r2SCAN+rVV10 gives the band of the Mo-N stretch of NH2 bonded to Mo (mixed with the wag of NH2 bonded to Mo; one mode per cell) at the reacting site after the step O-MoCl4* + NH3 → O-MoCl3(NH2)* + HCl (earlier: MoCl5 binds at O-H and loses Cl as HCl) on hydroxylated α-cristobalite SiO2(101) (single silanols, 4.9 OH/nm²) (1.6 nm² cell) (remark: such values missed their lab check in r2SCAN+rVV10; the product may have lower forms) a harmonic wavenumber of 673 cm^-1.

rev-vdW-DF2 gives the band of the antisymmetric N-C stretch of CH3 bonded to N (mixed with the skeletal bend at Si bonded to two C and two N; rock of CH3 bonded to N; one mode per cell) at the reacting site after the step N-H* + SiMe3(NMe2) → N-SiMe2(NMe2)* + CH4 on β-Si3N4(0001) with 6.0 NH2 and 6.0 NH per nm² (1.5 nm² cell) (remark: such values missed their lab check in r2SCAN+rVV10; the product may have lower forms) a harmonic wavenumber of 1160 cm^-1.

PBEsol at r2SCAN's lattice predicts that a substitutional carbon dopant adjacent to a substitutional sulfur dopant (C_{Si}–S_{Si}) in Si (charge +1, C3v symmetry, local vibrational mode: the only one, 2-fold degenerate) has a harmonic mode frequency ω (64-site supercell, Brillouin zone sampled at one point) of 755 cm^-1.

rev-vdW-DF2 predicts that the band of the bend of OH bonded to two Al (the 3rd highest in wavenumber of 3 such; one mode per cell) at the reacting site after the step O-H* + MoF6 → O-MoF5* + HF on hydroxylated α-Al2O3(0001), with 15.3 bridging OH per nm² (1.4 nm² cell) (remark: such values missed their lab check in r2SCAN+rVV10; the product may have lower forms) has a harmonic wavenumber of 780 cm^-1.

rev-vdW-DF2 predicts that the band of the symmetric Si-C stretch of CH3 bonded to Si (one mode per cell) at the reacting site after the step Ge-H* + SiMe3(NMe2) → Ge-SiMe3* + HNMe2 on (2×1)-reconstructed Ge(100) surface with each dimer atom capped by a single H (1.3 nm² cell) (remark: the product may have lower forms) has a harmonic wavenumber of 602 cm^-1.

RPBE at r2SCAN's lattice gives Ge on Si's site next to interstitial H in 4H-SiC (P63mc) (4H polytype, charge +1, Cs symmetry, local vibrational mode: the highest of 2, mainly a stretch of C-H) a harmonic wavenumber of 2677 cm^-1.

r2SCAN predicts that nitrogen at the sulfur position adjacent to tantalum at the molybdenum position (N_{S}–Ta_{Mo}) in 2H-MoS2 (2H polytype, at the measured lattice, charge 0, Cs symmetry, local vibrational mode: the highest of 4, mainly a stretch of Ta-N) has a harmonic wavenumber of 616 cm^-1 and a harmonic LVM frequency (defect nitrogen as ¹⁵N instead of ¹⁴N) of 596 cm^-1.

HSE06 at r2SCAN's lattice gives sulfur at the oxygen position adjacent to strontium at the hafnium position (S_{O}–Sr_{Hf}) in m-HfO2 (charge +4, at a 3-fold site of O, C1 symmetry, local vibrational mode: the highest of 3, mainly a stretch of O-S) (remark: its lab check passed, but had no case like this) a harmonic wavenumber of 984 cm^-1.